DFT results

LaIrIn3 (I4mm) by DFT (PBEsol) -> bulk modulus B0 80 GPa
orthorhombic ordered RhCd0.5Hg1.5 (Cmmm, No. 65), uniaxial strain ε = -3% along [010] by hybrid DFT (HSE06) -> volume 17.8 Å³/atom
tetragonal Bi4KRb3Sr4 (I4mm, No. 107), (001)-plane biaxial strain: +3.6% by AM05 -> calculated direct band gap 0.723 eV
cubic iron disilicide (FeSi2) (Fm-3m, No. 225), (111)-plane biaxial strain: -1% by GW (G0W0@PBE) -> density of electronic states g(E) within roughly 0.2 eV on either side of the Fermi level 0.898 states/eV per atom, mean Fermi velocity ⟨vF⟩ 3.989 10⁵ m/s
Ga3AlAs4 (P3m1) by DFT (r2SCAN) -> volume 22.8 Å³/atom
monoclinic Ge6S2Se3Te (P2/m, No. 10) by MACE-MPA-0 (machine-learned potential) -> lowest optical phonon frequency at Γ (imaginary shown as negative) -89.52 cm⁻¹
cubic MoZn4Zr (F-43m, No. 216) by HSE12 -> density of electronic states g(E) within roughly 0.2 eV on either side of the Fermi level 0.288 states/eV per atom
tetragonal NbVW (I4mm, No. 107), constrained to the VCrW lattice by DFT (PBEsol) -> lowest optical phonon frequency at Γ (imaginary shown as negative) 220.2 cm⁻¹
Ba2SrO3 (Immm), +3% uniaxial strain along [010] by r2SCAN+D3(BJ)-ATM -> calculated direct band gap 2.824 eV
L12 Pt3Ni (Pm-3m) by hybrid DFT (HSE06) (remark: doubtful; without LO-TO splitting) -> highest Γ-point phonon frequency 201 cm⁻¹
tetragonal Co2GaSc3 (P4/mmm, No. 123) by HSE03 (remark: doubtful; without LO-TO splitting) -> highest Γ-point phonon frequency 264 cm⁻¹
rhombohedral BaO8S2Sr (R-3, No. 148), external pressure of 10 GPa by hybrid DFT (HSE06) -> volume 12.7 Å³/atom
triclinic Al2Na2SSe3 (P1, No. 1) by DFT (PBEsol) -> volume 23.6 Å³/atom
orthorhombic dititanium nitride (Ti2N) (Cmcm, No. 63) by DFT (r2SCAN) -> electrical resistivity at 300 K 17.6 uOhm cm
orthorhombic silver dicyanamide (AgC2N3) (Cmcm, No. 63) by GW (G0W0@r2SCAN) -> calculated VBM–CBM gap 4.52 eV
tetragonal Au3CuHf2 (P4mm, No. 99) by DFT (PBEsol) -> electrical resistivity at 300 K 65.5 uOhm cm
HfTiSe6 (Pm) by r2SCAN+D3(BJ) -> density ρ 6.430 g/cm^3, average distance from each atom to its closest neighbor 2.493 Å, cell length a 5.361 Å, b-axis lattice constant 3.640 Å, c-axis lattice parameter 9.350 Å, β (conventional cell) 97.61 degrees
monoclinic AlAsGa3Sb3 (Cm, No. 8), constrained to the Ga3AlPSb3 lattice by MACE-MPA-0 (machine-learned potential) -> lowest optical phonon frequency at Γ (imaginary shown as negative) 47.09 cm⁻¹
cubic CoGaRe2 (F-43m, No. 216) by DFT (r2SCAN) -> density ρ 15.17 g/cm^3, average distance from each atom to its closest neighbor 2.611 Å, cell length a 6.031 Å, mean Re-site bond distance (CN = 8) 2.611 Å
tetragonal RhTi2 (I4/mmm, No. 139), (001)-plane biaxial strain: -3.6% by DFT (PBEsol) (remark: doubtful: the average over energy may be far from the value at the Fermi level itself, and can even change the other way) -> density of electronic states g(E) within roughly 0.2 eV on either side of the Fermi level 0.440 states/eV per atom
Al4AsBi3 (P-43m) by SevenNet-0 (machine-learned potential) -> lowest optical phonon frequency at Γ (imaginary shown as negative) 52.98 cm⁻¹
triclinic Br4I2InNaSr2 (P1, No. 1) by DFT-LDA -> calculated VBM–CBM gap 3.13 eV
A-type yttrium oxide, (0001)-plane biaxial strain: +2.4% by DFT (r2SCAN) -> lowest optical phonon frequency at Γ (imaginary shown as negative) 140.5 cm⁻¹, direction-averaged optical dielectric constant 4.135, long-wavelength index of refraction (isotropic average) 2.033, refractive index difference ne − no -0.027; vs expt.: unstrained Y2O3 (Ia-3): electronic permittivity = 3.7 (from n squared); unstrained Y2O3 (cubic, Ia-3): refractive index = 1.93 (at 589 nm)
rhombohedral BaBi2O4 (R-3m, No. 166) by rVV10 -> lowest optical phonon frequency at Γ (imaginary shown as negative) 39.70 cm⁻¹